Relaxed structures from a DFT study of a Ga vacancy near the interface of Al2O3 on In0.5Ga0.5As(110)

They can include metastable forms and reference structures, such as a clean host or a free molecule. Learned potentials proposed many of the starting structures, and made any amorphous part.

A periodic cell (Al60As54Ga29H4In24O90, charge -2, net moment 1 μB), relaxed in r2SCAN:
261
Lattice="11.849 0 0 0 12.4576 0 0.4713 -0.3127 30.4117" pbc="T T T"
As 1.625 4.102 0.129
As 1.587 8.218 0.182
As 7.345 8.26 0.156
As 1.598 12.407 0.306
As 7.798 4.152 0.422
Ga 3.059 6.179 0.478
Ga 9.049 1.904 0.639
Ga 8.883 6.456 0.654
Ga 8.919 10.031 0.713
Ga 2.703 10.275 0.821
As 7.698 12.282 0.775
Ga 2.722 2.063 0.855
H 8.496 12.296 2.062
In 0.186 4.121 2.351
In 0.235 8.215 2.442
In 6.031 8.202 2.448
In 6.074 4.162 2.484
In 0.125 12.348 2.495
As 10.446 2.025 2.624
As 4.41 2.111 2.611
As 4.39 6.162 2.571
As 10.4 6.194 2.558
As 4.37 10.245 2.601
As 10.399 10.235 2.643
In 5.805 12.393 2.683
Ga 8.949 2.018 4.648
As 1.636 4.115 4.577
As 7.6 4.1 4.614
Ga 8.983 6.174 4.636
As 1.684 8.214 4.623
As 7.575 8.229 4.582
As 1.674 12.391 4.621
Ga 3.01 2.051 4.696
Ga 3.073 6.149 4.662
Ga 3.018 10.3 4.69
Ga 8.937 10.306 4.664
As 7.548 12.397 4.659
In 11.902 -0.045 6.701
As 10.289 2.015 6.712
In 6.008 4.091 6.739
In 11.897 4.087 6.691
As 4.38 6.145 6.738
As 10.294 6.164 6.717
In 5.981 8.222 6.695
In 11.884 8.243 6.68
As 4.397 10.316 6.716
As 10.293 10.331 6.715
In 5.975 -0.045 6.777
As 4.373 2.033 6.753
As 1.635 -0.048 8.781
As 7.568 -0.03 8.827
Ga 2.987 2.044 8.841
As 1.582 4.088 8.821
As 7.561 4.079 8.831
Ga 2.969 6.154 8.795
Ga 8.917 6.154 8.811
As 1.62 8.248 8.758
As 7.556 8.241 8.782
Ga 2.981 10.328 8.757
Ga 8.903 10.336 8.791
Ga 8.999 2.03 8.867
In 11.806 0.061 10.821
As 4.337 6.152 10.837
In 11.851 8.252 10.843
As 10.283 10.345 10.82
As 4.349 10.354 10.791
In 5.942 -0.012 10.911
As 4.357 2.074 10.909
In 11.772 3.963 10.92
As 10.284 6.15 10.866
In 5.913 8.245 10.855
As 10.078 1.979 11.045
In 6.027 4.132 11.015
Ga 8.813 10.344 12.821
Ga 2.985 10.403 12.85
As 1.576 0 12.92
Ga 8.809 6.118 12.889
Ga 2.93 6.197 12.877
As 7.511 8.234 12.928
As 1.622 8.307 12.895
As 7.542 -0.028 12.968
Ga 2.998 2.049 13.01
As 7.667 3.973 13.02
As 1.577 4.099 13.002
As 10.206 10.354 14.824
As 4.506 10.508 14.795
In 11.656 0.083 14.88
As 10.324 6.197 14.901
In 5.98 4.233 14.99
As 4.21 6.198 14.965
In 5.817 8.273 14.956
In 11.845 8.356 14.966
As 4.41 2.116 15.117
In 11.836 4.022 15.134
As 10.065 2.121 15.191
In 6.212 0.129 15.282
Ga 8.658 6.186 16.644
Ga 2.996 10.349 16.691
Ga 2.561 6.474 16.787
As 1.583 -0.067 16.858
Ga 8.842 10.265 16.855
Ga 2.777 2.057 16.987
As 7.407 8.237 17.083
As 1.352 8.536 17.139
As 7.27 4.343 17.334
As 1.381 4.234 17.393
As 7.733 -0.049 17.476
Ga 9.757 1.381 17.454
H 6.248 5.398 17.734
H 3.956 10.474 17.961
O 10.3 9.773 18.199
O 3.523 6.606 18.408
O 10.693 0.206 18.791
O 3.443 1.422 18.819
O 10.594 2.62 18.983
Al 11.142 11.042 19.029
Al 11.272 4.236 19.137
O 9.978 5.345 19.084
Al 2.244 0.084 19.189
O 4.628 4.17 19.248
Al 3.922 7.807 19.607
Al 7.047 8.396 19.599
O 5.213 9.01 19.572
O 0.915 11.066 19.634
Al 3.272 5.306 19.658
Al 9.749 8.979 19.7
O 8.087 9.8 19.726
O 8.726 7.566 19.789
Al 11.338 1.367 19.933
Al 3.959 2.652 19.975
O 6.346 11.57 20.065
O 5.95 2.317 20.179
Al 6.098 4.066 20.219
O 1.222 1.16 20.3
Al 8.932 5.955 20.291
Al 4.941 10.609 20.305
O 3.317 11.354 20.27
O 2.527 3.743 20.373
O 1.593 5.969 20.383
O 2.45 8.511 20.376
Al 6.427 0.743 20.636
O 7.244 5.388 20.575
O 4.418 6.479 20.65
Al 2.027 10.185 20.588
O 11.34 8.464 20.658
O 10.172 10.69 20.66
Al 8.143 11.19 20.713
Al 1.002 7.495 20.932
O 8.181 0.545 20.993
O 11.553 4.144 20.976
O 6.687 7.911 21.393
O 10.787 1.152 21.641
Al 1.446 4.512 21.55
Al 5.905 6.267 21.616
O 3.679 1.995 21.674
Al 1.978 1.751 21.796
O 5.378 4.366 21.9
Al 11.222 9.926 21.924
O 9.757 5.969 21.954
O 5.546 0.49 22.102
O 1.23 9.955 22.148
O 5.061 10.234 22.091
Al 9.115 1.407 22.168
Al 10.355 4.304 22.285
O 7.82 10.486 22.367
O 8.937 3.149 22.55
Al 6.507 9.243 22.524
O 1.201 3.017 22.683
O 0.596 7.038 22.695
O 2.53 5.266 22.827
O 1.532 0.417 22.966
Al 4.957 2.027 22.971
Al 10.661 7.159 23.005
Al 11.599 0.4 23.058
O 5.227 6.473 23.223
O 10.462 8.886 23.156
O 11.07 11.237 23.248
Al 4.902 11.672 23.206
Al 4.264 4.945 23.293
O 8.99 0.457 23.662
Al 2.035 9.651 23.701
O 11.234 4.397 23.784
O 2.929 8.142 23.788
O 6.583 2.043 23.916
Al 1.985 6.565 23.935
Al 8.039 11.385 23.906
O 4.211 0.723 24.104
Al 7.78 3.339 24.064
O 4.347 3.388 24.105
O 6.168 8.701 24.149
O 3.278 10.886 24.117
O 6.357 11.701 24.236
O 11.257 1.499 24.383
Al 0.564 2.929 24.381
Al 4.555 7.586 24.399
Al 2.476 0.499 24.482
O 7.184 4.819 24.594
Al 10.778 10.036 24.566
O 10.22 6.74 24.658
O 3.585 6.02 24.934
O 0.759 9.678 24.889
O 8.926 10.282 24.935
O 2.153 2.146 25.055
Al 6.169 0.756 25.22
Al 9.585 1.249 25.222
O 8.957 2.912 25.329
Al 11.312 5.328 25.309
O 0.955 6.402 25.437
Al 3.758 2.755 25.626
O 12.172 3.814 25.918
Al 6.6 8.5 25.868
O 2.136 -0.266 26.044
O 7.841 0.497 25.954
Al 3.381 10.941 25.954
O 7.59 7.023 26.079
O 4.875 8.137 26.115
Al 6.955 5.304 26.228
Al 9.341 7.029 26.17
O 5.104 1.749 26.331
O 10.832 10.292 26.343
O 4.965 11.341 26.34
Al 3.834 5.579 26.64
O 3.058 3.956 26.79
O 10.245 5.628 26.784
O 2.57 9.637 26.821
Al 0.708 9.921 26.755
Al 9.046 10.081 26.766
O 10.171 1.402 26.882
O 7.205 9.792 26.906
O 5.447 5.364 26.971
Al 9.072 3.034 27.139
Al 1.253 6.812 27.177
Al 1.391 3.648 27.331
O 9.514 8.365 27.302
O 7.803 4.286 27.445
O 2.975 6.924 27.475
Al 3.812 8.525 27.523
O 12.201 8.267 27.597
Al 7.999 0.324 27.723
Al 5.822 10.677 27.703
Al 1.828 0.285 27.803
O 1.007 1.934 27.845
O 0.551 11.427 27.948
O 0.794 5.273 27.984
O 9.146 11.445 27.962
Al 5.034 1.163 28.076
O 6.36 -0.16 28.277
O 3.453 0.545 28.264
Al 11.148 1.829 28.264
O 8.112 1.978 28.261
O 10.469 3.486 28.335
Al 10.907 5.195 28.375
O 4.823 9.509 28.511
Al 10.721 8.242 28.641
Al 7.006 3.309 28.811
Al 10.784 11.46 28.794
O 5.493 2.547 28.988
O 10.541 6.594 29.367
O 10.732 0.679 29.511
O 10.622 9.801 29.508
H 4.599 5.871 29.737

A periodic cell (Al60As54Ga29H4In24O90, charge -1), relaxed in r2SCAN:
261
Lattice="11.849 0 0 0 12.4576 0 0.4713 -0.3127 30.4117" pbc="T T T"
As 1.605 4.114 0.146
As 1.586 8.23 0.188
As 7.344 8.281 0.172
As 1.584 12.417 0.326
As 7.805 4.176 0.449
Ga 3.049 6.181 0.49
Ga 9.054 1.933 0.661
Ga 8.884 6.485 0.678
Ga 8.915 10.061 0.722
As 7.699 12.306 0.788
Ga 2.7 2.076 0.882
Ga 2.689 10.286 0.855
H 8.491 12.317 2.08
In 0.18 4.115 2.373
In 6.073 4.149 2.507
In 0.239 8.21 2.452
In 6.027 8.192 2.466
In 0.12 12.34 2.522
As 4.407 2.097 2.625
As 4.388 6.148 2.58
As 10.401 6.192 2.578
As 4.363 10.233 2.634
As 10.444 2.017 2.655
As 10.398 10.225 2.655
In 5.802 12.379 2.7
As 1.641 4.078 4.59
As 7.602 4.061 4.636
As 1.691 8.177 4.635
As 7.572 8.194 4.603
As 1.677 12.353 4.646
Ga 3.012 2.011 4.711
Ga 8.947 1.975 4.679
Ga 3.078 6.112 4.672
Ga 8.981 6.139 4.66
Ga 3.022 10.263 4.731
Ga 8.939 10.267 4.678
As 7.546 12.355 4.678
As 10.297 1.943 6.744
In 11.899 4.02 6.696
As 4.394 6.087 6.745
As 10.3 6.099 6.741
In 5.993 8.166 6.726
In 11.895 8.175 6.689
As 10.301 10.261 6.727
In 11.909 12.338 6.728
As 4.377 1.964 6.768
In 6.011 4.023 6.757
As 4.397 10.254 6.769
In 5.984 12.346 6.803
As 1.608 3.998 8.81
As 7.577 3.98 8.846
Ga 2.987 6.063 8.794
Ga 8.93 6.06 8.84
As 1.628 8.155 8.774
As 7.578 8.152 8.808
Ga 2.993 10.229 8.826
Ga 8.928 10.251 8.807
As 1.631 12.314 8.822
Ga 2.997 1.938 8.852
Ga 9 1.92 8.896
As 7.571 12.323 8.857
As 4.374 6.025 10.826
In 11.86 8.128 10.849
In 11.831 -0.1 10.892
As 4.385 1.901 10.9
In 11.808 3.873 10.893
As 10.287 6.035 10.908
In 5.952 8.115 10.889
As 4.385 10.219 10.857
As 10.276 10.225 10.861
In 6.022 3.963 11
In 6.014 12.283 11.01
As 10.143 1.883 11.058
Ga 8.736 10.298 12.841
Ga 3.013 5.989 12.874
Ga 8.801 5.963 12.934
As 1.663 8.093 12.882
Ga 3.044 10.166 12.93
As 1.672 12.251 12.941
As 7.696 0.044 12.963
Ga 3.038 1.884 12.99
As 7.662 3.824 13.009
As 1.625 3.925 12.963
As 7.551 8.112 12.958
In 11.754 8.067 14.818
As 10.243 10.168 14.77
As 10.289 5.932 14.944
In 11.802 12.26 14.922
As 10.219 1.821 15.014
As 4.34 6.004 14.956
In 5.967 8.053 15.046
As 4.413 10.164 15.014
As 4.427 1.883 15.112
In 11.899 3.844 15.092
In 6.053 3.942 15.069
In 6.119 12.249 15.103
Ga 2.563 6.308 16.625
Ga 2.7 9.917 16.763
Ga 8.951 10.082 16.839
Ga 2.817 1.945 16.99
Ga 8.998 5.876 17.031
As 1.627 12.204 16.997
As 7.889 -0.174 17.076
As 7.932 3.656 17.09
As 1.045 8.147 17.083
As 7.577 7.937 17.186
As 1.502 4.16 17.3
Ga 9.867 1.754 17.407
O 3.552 6.685 18.231
H 3.47 9.474 18.199
O 10.386 10.036 18.244
H 7.27 3.816 18.461
O 10.937 2.896 18.553
O 3.442 1.489 18.907
O 10.005 5.554 18.89
O 10.504 0.57 19.003
O 4.981 4.149 19.094
Al 11.063 11.409 19.115
Al 11.431 4.528 19.158
Al 2.171 0.182 19.309
Al 3.887 8.039 19.334
Al 3.818 5.403 19.379
O 5.299 9.14 19.549
Al 7.102 8.511 19.597
O 8.103 9.955 19.64
Al 9.803 9.179 19.697
O 0.821 11.237 19.798
O 8.836 7.744 19.885
Al 11.247 1.891 20.016
Al 4.047 2.774 19.962
O 6.334 11.693 19.989
O 2.812 4.177 20.23
O 3.282 11.31 20.195
O 1.167 1.403 20.299
Al 6.277 4.108 20.312
Al 9.03 6.102 20.252
O 2.324 8.413 20.301
Al 4.96 10.692 20.325
O 5.97 2.385 20.398
O 0.724 5.753 20.39
O 4.572 6.678 20.392
O 7.37 5.483 20.511
Al 1.957 10.145 20.523
O 11.341 8.62 20.648
O 10.12 10.829 20.721
Al 8.183 11.27 20.737
Al 6.369 0.769 20.751
O 11.036 3.67 20.814
Al 0.836 7.46 20.851
O 8.106 0.606 21.082
O 6.766 8.021 21.378
Al 1.683 4.673 21.492
Al 5.931 6.428 21.526
O 10.717 1.233 21.688
O 3.605 2.212 21.661
Al 1.924 1.846 21.816
O 5.434 4.604 21.833
O 9.854 6.001 21.882
Al 11.244 10.032 21.932
O 5.304 0.472 22.068
O 1.258 10.027 22.147
O 5.051 10.265 22.089
Al 9.06 1.473 22.23
Al 10.246 4.279 22.267
O 7.81 10.564 22.367
Al 6.52 9.316 22.529
O 8.791 3.204 22.615
O 1.207 3.257 22.551
O 2.653 5.509 22.701
O 0.612 7.138 22.682
O 1.475 0.556 22.975
Al 4.872 2.037 22.982
Al 10.675 7.228 22.986
Al 11.528 0.483 23.062
O 5.214 6.675 23.118
O 10.471 8.957 23.143
Al 4.811 11.669 23.232
Al 4.361 5.098 23.289
O 11.085 11.306 23.277
O 8.981 0.502 23.709
O 11.179 4.452 23.74
Al 2.015 9.728 23.708
O 2.934 8.245 23.82
O 6.495 2.028 23.886
Al 2.001 6.69 23.898
Al 8.003 11.446 23.932
O 4.325 3.489 24.026
O 4.139 0.795 24.143
Al 7.64 3.362 24.11
O 3.268 10.948 24.134
O 6.19 8.798 24.162
O 6.306 11.746 24.188
Al 0.518 3.06 24.316
O 11.23 1.621 24.371
Al 4.573 7.711 24.378
Al 2.402 0.632 24.499
O 6.97 4.821 24.643
O 10.188 6.799 24.622
Al 10.76 10.095 24.569
O 3.65 6.09 24.892
O 0.742 9.743 24.898
O 8.901 10.325 24.934
O 2.117 2.303 24.972
Al 9.549 1.339 25.232
Al 6.044 0.723 25.275
O 8.866 2.981 25.348
Al 11.288 5.409 25.27
O 0.959 6.468 25.387
Al 3.744 2.875 25.572
O 12.144 3.908 25.874
Al 6.6 8.579 25.88
O 2.106 -0.142 26.045
O 7.763 0.532 25.96
Al 3.374 11.083 25.97
O 7.574 7.083 26.057
O 4.865 8.247 26.101
Al 9.325 7.105 26.152
O 5.048 1.866 26.331
Al 6.899 5.383 26.275
O 10.812 10.382 26.341
O 4.977 11.544 26.305
Al 3.826 5.683 26.626
O 3.037 4.062 26.74
O 10.242 5.715 26.759
O 2.562 9.771 26.817
Al 0.688 10.009 26.755
Al 9.03 10.166 26.769
O 10.133 1.482 26.881
O 7.18 9.89 26.907
O 5.42 5.515 27.063
Al 1.227 6.889 27.141
Al 9.03 3.119 27.153
Al 1.369 3.733 27.28
O 9.493 8.441 27.284
O 2.946 7.032 27.422
O 7.778 4.38 27.474
Al 3.787 8.629 27.498
O 12.185 8.344 27.575
Al 7.966 0.406 27.727
Al 5.805 10.801 27.687
Al 1.797 0.372 27.825
O 0.981 2.025 27.816
O 0.526 11.513 27.948
O 0.785 5.346 27.954
O 9.122 11.528 27.967
Al 4.993 1.277 28.084
O 6.325 -0.054 28.295
O 3.429 0.609 28.268
Al 11.124 1.915 28.256
O 8.078 2.059 28.262
O 10.445 3.57 28.316
Al 10.897 5.275 28.355
O 4.788 9.64 28.462
Al 10.704 8.311 28.629
Al 6.987 3.39 28.845
Al 10.76 11.535 28.803
O 5.46 2.653 28.997
O 10.533 6.665 29.352
O 10.72 0.762 29.508
O 10.604 9.866 29.498
H 4.58 5.874 29.742

A periodic cell (Al60As54Ga29H4In24O90, charge -1), relaxed in r2SCAN:
261
Lattice="11.849 0 0 0 12.4576 0 0.4713 -0.3127 30.4117" pbc="T T T"
As 1.617 4.092 0.112
As 1.566 8.207 0.169
As 7.324 8.241 0.156
As 1.581 12.41 0.301
As 7.782 4.135 0.434
Ga 3.044 6.173 0.464
Ga 9.023 1.886 0.656
Ga 8.862 6.44 0.659
Ga 8.894 10.005 0.732
Ga 2.721 2.06 0.842
Ga 2.686 10.268 0.786
As 7.681 12.263 0.803
H 8.487 12.278 2.086
In 0.172 4.106 2.333
In 0.219 8.202 2.432
In 6.008 8.187 2.44
In 6.053 4.149 2.483
In 0.1 12.337 2.485
As 10.429 2.015 2.631
As 4.398 2.096 2.608
As 4.369 6.149 2.56
As 10.388 6.178 2.551
As 4.353 10.235 2.564
As 10.384 10.219 2.654
In 5.79 12.378 2.703
As 1.626 4.098 4.559
As 7.58 4.087 4.612
Ga 3.055 6.137 4.646
Ga 8.966 6.154 4.62
As 1.671 8.205 4.61
As 7.568 8.216 4.566
Ga 3.006 10.29 4.642
As 1.659 12.376 4.606
Ga 2.996 2.032 4.683
Ga 8.93 2.007 4.651
Ga 8.924 10.294 4.677
As 7.533 12.383 4.687
In 11.89 -0.053 6.686
As 4.37 2.012 6.741
As 10.272 1.999 6.712
In 5.991 4.081 6.733
In 11.885 4.066 6.665
As 4.369 6.141 6.719
As 10.285 6.142 6.693
In 5.976 8.209 6.668
In 11.857 8.226 6.652
As 4.396 10.304 6.657
As 10.278 10.325 6.734
In 5.978 -0.057 6.82
Ga 2.933 10.292 8.638
As 1.572 8.228 8.741
As 1.618 -0.07 8.773
Ga 2.984 2.023 8.812
As 1.6 4.072 8.776
As 7.564 4.069 8.814
Ga 2.959 6.148 8.764
Ga 8.925 6.132 8.785
As 7.568 8.222 8.75
Ga 8.892 10.324 8.814
As 7.575 -0.029 8.899
Ga 9.025 2.04 8.885
As 4.328 10.291 10.626
In 11.795 0.072 10.823
As 4.348 6.126 10.795
As 10.325 6.117 10.82
In 5.926 8.206 10.802
In 11.79 8.281 10.829
In 5.833 -0.045 10.883
As 4.372 2.101 10.892
In 11.83 3.941 10.87
As 10.196 10.383 10.898
In 6.08 4.136 11.015
As 10.102 2.009 11.06
Ga 2.975 10.346 12.65
Ga 2.951 6.194 12.82
As 1.611 8.295 12.844
As 1.626 -0.019 12.887
Ga 8.916 5.997 12.864
As 7.547 8.032 12.87
Ga 8.717 10.16 12.918
Ga 3.04 2.041 12.987
As 7.723 3.871 13.02
As 1.618 4.094 12.976
As 6.736 11.744 13.328
As 4.752 10.535 14.36
As 10.196 10.429 14.847
In 11.73 0.114 14.86
As 4.262 6.242 14.893
As 10.427 6.287 14.897
In 5.901 8.25 14.891
In 6.049 4.33 14.957
In 11.933 8.487 14.981
As 4.457 2.208 15.147
In 11.873 4.061 15.094
As 10.131 2.14 15.2
In 6.608 0.725 15.522
Ga 3.388 10.695 16.512
Ga 8.711 6.327 16.584
Ga 2.622 6.523 16.681
As 1.693 0.009 16.833
Ga 8.881 10.421 16.907
Ga 2.824 2.157 17.024
As 1.77 8.81 16.952
As 7.432 8.369 17.059
As 1.462 4.345 17.301
As 7.386 4.454 17.287
Ga 10.016 1.615 17.542
As 7.944 0.181 17.665
H 6.352 5.472 17.747
H 4.462 10.819 17.667
O 10.313 9.942 18.255
O 3.495 6.581 18.376
O 10.882 2.843 18.811
O 3.443 1.441 18.872
O 10.784 0.445 18.97
O 10.077 5.424 19.145
Al 2.201 0.101 19.232
O 4.842 4.057 19.176
Al 11.515 4.514 19.248
Al 11.056 11.236 19.176
Al 3.599 5.229 19.5
O 5.132 9.001 19.549
Al 3.84 7.802 19.584
Al 7.023 8.412 19.582
Al 9.727 9.021 19.677
O 8.068 9.819 19.722
O 0.865 11.122 19.663
O 8.707 7.587 19.772
Al 4.008 2.646 20.017
Al 11.408 1.725 20.075
O 6.323 11.532 20.086
O 3.265 11.242 20.19
O 5.991 2.278 20.322
O 2.659 3.94 20.319
Al 6.208 4.005 20.309
O 0.88 5.779 20.326
Al 8.97 5.983 20.299
Al 4.909 10.584 20.328
O 1.268 1.238 20.377
O 2.303 8.365 20.359
Al 1.937 10.095 20.526
O 7.297 5.373 20.604
O 4.445 6.459 20.567
O 11.27 8.517 20.646
Al 6.399 0.675 20.715
O 10.109 10.75 20.73
Al 8.136 11.162 20.775
Al 0.811 7.404 20.919
O 11.496 3.75 21.02
O 8.136 0.498 21.092
O 6.658 7.913 21.366
Al 1.445 4.464 21.535
Al 5.904 6.261 21.604
O 10.77 1.168 21.705
O 3.665 2.053 21.7
Al 2.002 1.68 21.912
O 5.374 4.407 21.882
O 9.806 5.915 21.956
Al 11.181 9.925 21.955
O 5.419 0.413 22.114
O 1.202 9.951 22.135
O 5.014 10.183 22.107
Al 9.095 1.368 22.229
Al 10.33 4.22 22.307
O 7.791 10.442 22.403
Al 6.474 9.213 22.539
O 8.884 3.111 22.588
O 1.297 3.026 22.738
O 2.515 5.347 22.723
O 0.555 7.068 22.718
O 1.508 0.376 23.039
Al 4.923 1.97 23.017
Al 10.628 7.131 23.049
Al 11.564 0.376 23.102
O 5.18 6.494 23.186
O 10.421 8.861 23.171
Al 4.232 4.952 23.278
O 11.046 11.212 23.287
Al 4.84 11.606 23.25
O 8.982 0.412 23.715
Al 1.996 9.641 23.699
O 11.234 4.358 23.791
O 2.9 8.14 23.799
O 6.542 1.982 23.927
Al 1.95 6.575 23.918
Al 8.007 11.348 23.948
Al 7.729 3.291 24.098
O 4.31 3.381 24.091
O 4.169 0.695 24.152
O 6.145 8.672 24.163
O 3.254 10.855 24.151
O 6.319 11.66 24.24
O 11.246 1.485 24.423
Al 0.561 2.91 24.414
Al 4.525 7.58 24.398
Al 2.442 0.472 24.563
O 7.123 4.776 24.603
Al 10.746 10.002 24.594
O 10.18 6.697 24.681
O 3.554 5.988 24.902
O 0.729 9.656 24.901
O 8.894 10.235 24.963
O 2.135 2.123 25.102
Al 6.11 0.683 25.269
Al 9.563 1.222 25.259
Al 11.289 5.293 25.327
O 8.917 2.879 25.357
O 0.929 6.376 25.429
Al 3.746 2.751 25.639
O 12.151 3.79 25.945
Al 6.572 8.47 25.886
O 7.799 0.45 25.978
Al 3.363 10.914 25.994
O 7.562 6.992 26.089
O 4.841 8.117 26.12
O 2.107 12.151 26.101
Al 6.92 5.276 26.239
Al 9.311 6.996 26.201
O 4.952 11.361 26.346
O 5.083 1.746 26.355
O 10.803 10.269 26.365
Al 3.798 5.565 26.623
O 3.031 3.946 26.795
O 10.22 5.595 26.803
O 2.543 9.61 26.842
Al 0.681 9.903 26.774
Al 9.016 10.051 26.794
O 10.134 1.372 26.916
O 7.17 9.767 26.923
O 5.408 5.353 26.966
Al 9.04 3.014 27.168
Al 1.219 6.79 27.176
O 9.483 8.336 27.324
Al 1.374 3.623 27.365
O 7.769 4.268 27.461
O 2.942 6.901 27.462
Al 3.781 8.496 27.538
O 12.17 8.242 27.602
Al 7.974 0.302 27.748
Al 5.798 10.668 27.717
Al 1.803 0.251 27.874
O 0.982 1.906 27.874
O 0.768 5.257 27.994
O 0.518 11.394 27.979
O 9.114 11.416 27.988
Al 5.013 1.156 28.102
O 6.333 -0.175 28.304
O 3.441 0.523 28.284
Al 11.123 1.805 28.288
O 8.074 1.96 28.28
O 10.442 3.461 28.356
Al 10.886 5.169 28.394
O 4.786 9.503 28.509
Al 10.699 8.218 28.659
Al 6.976 3.295 28.835
Al 10.752 11.434 28.82
O 5.461 2.539 29.02
O 10.519 6.57 29.383
O 10.701 0.655 29.535
O 10.596 9.773 29.53
H 4.585 5.873 29.724
